DFT results

| crystal | space group | functional | remark | hole conductivity effective mass (directional harmonic mean) [m0] |
|---|---|---|---|---|
| Cs2SiH6 | No. 225 | r2SCAN meta-GGA | - | 2.118 |
| NbVO5 | No. 11 | rev-vdW-DF2 | doubtful | 2.238 |